Simulation summary

## ReSTe (R3m), 2D sheet, 1L
r²SCAN+rVV10+SOC results
density of states within about 0.2 eV of the Fermi level: 0.817 states/eV per atom

## CuAg2Co (C2/m), (010) surface plane, thickness t = 4.0 Å
GGA-PBEsol results
density of states within about 0.2 eV of the Fermi level: 0.881 states/eV per atom
spin polarisation near the Fermi level: -58.54 %
largest spin moment on one atom: 1.740 μB

## Ni2Co2Fe, slab cut parallel to the (100) plane, approximately 11 Å thick, indexed in the ordered unit cell, with Pt on the outermost Co sites
GGA-PBEsol results
density of states within about 0.2 eV of the Fermi level: 1.170 states/eV per atom
spin polarisation near the Fermi level: -57.90 %
largest spin moment on one atom: 2.704 μB

## fluorite-type CoSi2 (Fm-3m), (111) surface, 9.3 Å film
r²SCAN results
density of states within about 0.2 eV of the Fermi level: 0.651 states/eV per atom

## NiFeMn (P3m1), (11-20) surface plane, thickness t = 3.6 Å
GGA-PBEsol results
remark: doubtful
density of states within about 0.2 eV of the Fermi level: 1.806 states/eV per atom

## GaV4S8 (F-43m), (001) surface plane, thickness t = 4.8 Å
DFT-LDA results
density of states within about 0.2 eV of the Fermi level: 0.485 states/eV per atom
spin polarisation near the Fermi level: 21.64 %
largest spin moment on one atom: 0.674 μB

## ThCr2Si2-type BaCo2As2 (I4/mmm)
DFT-LDA results
density of states within about 0.2 eV of the Fermi level: 0.892 states/eV per atom
spin polarisation near the Fermi level: 15.88 %
largest spin moment on one atom: 0.373 μB

## α-Sn (Fd-3m)
DFT-LDA results
remark: doubtful
density of states within about 0.2 eV of the Fermi level: 0.080 states/eV per atom

## VSi2, slab cut parallel to the (0001) plane, approximately 11 Å thick
DFT-LDA results
remark: doubtful
density of states within about 0.2 eV of the Fermi level: 0.897 states/eV per atom

## AlGaAu (R-3m), (11-20) surface plane, thickness t = 8.5 Å
GGA-PBEsol results
remark: doubtful
density of states within about 0.2 eV of the Fermi level: 0.429 states/eV per atom

## Ni2CuSn (Ama2), (100) surface, 8.5 Å film
GGA-PBE results
density of states within about 0.2 eV of the Fermi level: 0.669 states/eV per atom

## W2MoSi6 (I4/mmm), (110) surface, 4.5 Å film
r²SCAN results
density of states within about 0.2 eV of the Fermi level: 0.600 states/eV per atom

## AlB2, (10-11) film, about 12 Å thick, with Mg for the outermost Al
GGA-PBEsol results
density of states within about 0.2 eV of the Fermi level: 0.309 states/eV per atom

## Ga2Li3 (R-3m)
GGA-PBEsol results
density of states within about 0.2 eV of the Fermi level: 0.187 states/eV per atom

## CoW (P-6m2), (11-20) surface plane, thickness t = 5.4 Å
GGA-PBEsol results
density of states within about 0.2 eV of the Fermi level: 1.115 states/eV per atom
spin polarisation near the Fermi level: -9.20 %
largest spin moment on one atom: 0.736 μB

## Nb3TiC2N2 (P-6m2)
r²SCAN results
density of states within about 0.2 eV of the Fermi level: 0.405 states/eV per atom
shear modulus (Hill average): 128.6 GPa
Young's modulus (Hill average): 338.1 GPa
elastic constant C11: 566.8 GPa
elastic constant C12: 183.7 GPa
elastic constant C13: 153.4 GPa

## B1 YSb, (001) surface plane, thickness t = 6.1 Å
revPBE results
remark: doubtful
density of states within about 0.2 eV of the Fermi level: 0.089 states/eV per atom

## WGeSi (I4mm), (100) surface plane, thickness t = 9.8 Å
optB88-vdW results
density of states within about 0.2 eV of the Fermi level: 0.552 states/eV per atom

## TiSe (Pnma), (001) surface, 9.3 Å film
GGA-PBEsol results
density of states within about 0.2 eV of the Fermi level: 1.393 states/eV per atom

## Ga2IrLi, slab cut parallel to the (110) plane, approximately 8 Å thick, with Mg on the outermost Li sites
r²SCAN+rVV10 results
density of states within about 0.2 eV of the Fermi level: 0.428 states/eV per atom

## face-centered cubic Ag, (111) surface plane, thickness t = 4.8 Å
revPBE results
density of states within about 0.2 eV of the Fermi level: 0.291 states/eV per atom

## CuZnS2 (P3m1), (11-20) surface, 7.3 Å film
PBE+D4 results
density of states within about 0.2 eV of the Fermi level: 0.484 states/eV per atom

## BeCo2Ti (Fm-3m), (110) surface plane, thickness t = 3.9 Å
r²SCAN results
density of states within about 0.2 eV of the Fermi level: 0.743 states/eV per atom

## NiPtCo (P2/m), (001) surface plane, thickness t = 12.8 Å
vdW-DF-cx results
density of states within about 0.2 eV of the Fermi level: 1.288 states/eV per atom
spin polarisation near the Fermi level: -68.21 %
largest spin moment on one atom: 1.855 μB

## Pd2LaSb2 (P4/nmm), (100) surface plane, thickness t = 6.9 Å
DFT-LDA results
density of states within about 0.2 eV of the Fermi level: 0.507 states/eV per atom

## hcp Cd (P63/mmc), (0001) surface plane, thickness t = 11.3 Å
GGA-PBEsol results
remark: doubtful
density of states within about 0.2 eV of the Fermi level: 0.194 states/eV per atom

## ordered FeS0.5Se0.5 (P4mm), 2D sheet, 2-layer
DFT-LDA results
remark: doubtful
density of states within about 0.2 eV of the Fermi level: 0.624 states/eV per atom

## δ-TiN
WC results
density of states within about 0.2 eV of the Fermi level: 0.390 states/eV per atom
mean Fermi velocity: 7.508 10⁵ m/s

## LaRu2Si2 (I4/mmm), (101) surface, 3.9 Å film
GGA-PBE results
density of states within about 0.2 eV of the Fermi level: 0.699 states/eV per atom

## MgPb3 (P-6m2)
GGA-PBE results
density of states within about 0.2 eV of the Fermi level: 0.490 states/eV per atom
mean Fermi velocity: 10.70 10⁵ m/s

## LaSbTe (P4/nmm)
GGA-PBE results
remark: doubtful
density of states within about 0.2 eV of the Fermi level: 0.219 states/eV per atom

## Pb2Cd2CuAu (F222), (110) surface plane, thickness t = 9.5 Å
GGA-PBE results
remark: doubtful
density of states within about 0.2 eV of the Fermi level: 0.492 states/eV per atom